Calculated properties

Calculations on Ga substituting for Fe (next to 9 Fe and 3 Mn) in MnFe2Co2 (P3m1) (25% Ga) with r2SCAN yield a lattice constant a of 2.628 Å, a lattice constant c of 20.56 Å, a mean distance from the doped site to its 12 nearest neighbours of 2.644 Å and a change in volume per atom of 1.936 %. With r2SCAN, we obtain for LiCuIn$_4$As$_2$S$_4$ (Pmn2$_1$, orthorhombic) an energy of formation of -0.70 eV per atom. With HSE06, we obtain for a (10$\bar{1}$0)-oriented TiPdIn surface (P6$_3$/mmc, hexagonal) (16.0 Å thick film) a work function of 4.79 eV. With PET-MAD-S 1.6 (machine-learned potential), we obtain for the $\mathrm{Va_{Se}}$ (q = 0) defect (site 3 of 6) in SnGeSe$_2$ (P3m1, trigonal) (36-atom cell, μ$_i$ = μ$_i$(pure element)) a defect formation energy of 2.12 eV. With r²SCAN+D3(BJ), we obtain for the $\mathrm{Va_{Ga}}$ (q = 0) defect (site 1 of 5) in Ga$_5$AlN$_6$ (Pm, monoclinic) (simulation box of 24 atoms) a net spin moment of the cell of 3 μB and a largest spin moment on one atom of 0.638 μB. Calculations on In$_3$Ga$_2$PAs$_4$ (Imm2, orthorhombic) with r2SCAN yield a volume of 25.5 Å³ per atom. Calculations on the $\mathrm{Va_{Sn}}$ (q = 0) defect (next to 4 Ge) in SnGe$_3$ (C2/m, monoclinic) (32-atom supercell, Sn-rich conditions) with WC (remark: doubtful: it includes the strain energy of another functional's geometry) yield a defect formation energy of 2.20 eV. Calculations on LaScNi$_2$Si$_2$ (P$\bar{3}$m1, trigonal) with r²SCAN+rVV10 yield a calculated band gap of 0.00 eV. Calculations on a (010)-oriented Ba$_2$PtAuAl$_4$ surface (Amm2, orthorhombic) (10.7 Å thick film) with r²SCAN+SOC yield a work function of 3.74 eV. Calculations on the $\mathrm{Rh_{Co}}$ defect in Cr$_2$Co (I4/mmm, tetragonal) (1 out of 9) with LDA yield a density of states within about 0.4 eV of the Fermi level of 1.040 states/eV per atom. With MS1, we obtain for a (100)-oriented HfZrCN surface (I$\bar{4}$m2, tetragonal) (11.5 Å thick film) (remark: doubtful: it includes the strain energy of another functional's geometry) a surface energy of 1.51 J/m². With TM, we obtain for a (110)-oriented RhPdNiAl surface (F$\bar{4}$3m, cubic) (4.2 Å thick film) a net moment of 0.25 μB per atom. With HSE06, we obtain for TiP (titanium monophosphide) (I4$_1$md, tetragonal) a calculated band gap of 0.00 eV. Calculations on the $\mathrm{Hg_{Cu}}$ defect in Cs$_5$CuO$_2$Te (P4/mmm, tetragonal) (1 out of 4) with MACE-MPA-0 (machine-learned potential) yield a substitution energy of 1.19 eV. With LDA, we obtain for a sheet of NbWSSe3 (Pmn21) (2 layers) a density of states within about 0.2 eV of the Fermi level of 0.465 states/eV per atom. Calculations on the $\mathrm{Se_{Cu}}$ defect (site 2 of 2) in BaCu$_3$O$_4$ (Cmmm, orthorhombic) (1 out of 12) with PBEsol (remark: doubtful: the moment doesn't fit the electron count, so bands are partly filled on this k-mesh) yield a density of states within about 0.4 eV of the Fermi level of 0.381 states/eV per atom, a spin polarisation near the Fermi level of -0.29 %, a net spin moment of the cell of 1.498 μB and a largest spin moment on one atom of 0.452 μB. With HSE06, we obtain for the $\mathrm{P_{Te}}$ defect (next to 5 Pb and 1 Sn) in Pb$_3$Sn$_2$HgTe$_6$ (Pm, monoclinic) (1 out of 12) (remark: doubtful: it includes the strain energy of another functional's geometry) a substitution energy of 1.41 eV. With r2SCAN, we obtain for the $\mathrm{Va_{Sr}}$ (q = 0) defect (site 2 of 3) in Ba$_2$Sr$_8$Mg (P4/mmm, tetragonal) (33-atom cell, μ$_i$ = μ$_i$(pure element)) a defect formation energy of 1.05 eV. With PBEsol+DMFT, we obtain for the (001) surface of Hf2CrN3 (Immm) (9.2 Å film) a largest lasting moment of a d shell in the paramagnet of 2.738 μB and a largest instantaneous moment of a d shell of 3.053 μB. With SG4, we obtain for the $\mathrm{S_{i}}$ (q = 0) defect in Cd$_5$Zn$_2$STe$_6$ (P1, triclinic) (28-atom cell, μ$_i$ = μ$_i$(pure element)) (remark: doubtful: it includes the strain energy of another functional's geometry) a defect formation energy of 0.70 eV. Calculations on the $\mathrm{O_{Cl}}$ defect (2-fold site) in MgTl$_2$Cl$_4$ (C2/m, monoclinic) (x_O = 8.33%) with RS-DDH yield a calculated widest gap near the Fermi level of 2.325 eV, a calculated gap between filled and empty levels of 2.286 eV, a net spin moment of the cell of 1 μB and a largest spin moment on one atom of 0.275 μB. With PBEsol, we obtain for a (101)-oriented Cs$_2$SeF$_4$Cl$_2$ surface (I4/m, tetragonal) (11.6 Å thick film) an ionization potential of 6.08 eV. With r²SCAN+SOC, we obtain for the $\mathrm{Ti_{Ca}}$ defect (11-fold site) in Ca$_2$AuGe$_2$ (C2/m, monoclinic) (1 out of 12) (remark: doubtful: it includes the strain energy of another functional's geometry) a substitution energy of 1.79 eV. With r2SCAN, we obtain for a (11$\bar{2}$0)-oriented SrAgIn$_2$ surface (R$\bar{3}$m, rhombohedral) (9.3 Å thick film) a mean distance to the nearest neighbour of 2.973 Å, a distance between the film's outermost nuclei of 7.319 Å and a shortest distance between two atoms of 2.818 Å.